Computed values

Crystal & Symmetry & Case & Theory & Remark & ¹⁷O NQCC [MHz] & net spin within the atom's Voronoi cell [electrons] \\
\hline
m-HfO₂ & - & niobium–oxygen complex (Nb_Hf–Oᵢ), charge 0, spin 1/2, about C1 symmetry, nucleus: O with 3 Hf at 2.04 to 2.16 Å, 2.55 Å from the atom with the most spin & r²SCAN on HSE06 geometries & this charge is never the stable one & 0.74 & 0.035 \\
alpha-Al₂O₃ & - & technetium on the aluminum site (Tc_Al), charge -1, spin 1/2, about C3 symmetry, nucleus: O with 3 Al at 1.81 to 1.98 Å and 1 Tc at 2.10 Å, 2.1 Å from the atom with the most spin, mean of 3 alike & r²SCAN on HSE06 geometries & - & 2.32 & 0.023 \\
monoclinic ZrO2 & P21/c & Ti on Zr's site next to a vacancy of O, charge 0, spin 1, on the O site with 3 Zr at a mean 2.09 Å, about C1 symmetry, nucleus: O with 3 Zr at 2.06 to 2.12 Å, 3.67 Å from the atom with the most spin & r²SCAN on HSE06 geometries & - & 0.82 & 0.031 \\
monoclinic Ga₂O₃ & - & cadmium on the gallium site (Cd_Ga), charge 0, spin 1/2, on the Ga site with 6 O at a mean 2.00 Å, about C1 symmetry, nucleus: O with 2 Ga at 1.81 to 1.90 Å and 1 Cd at 2.17 Å, 3.42 Å from the atom with the most spin & r²SCAN on HSE06 geometries & - & 4.22 & 0.071 \\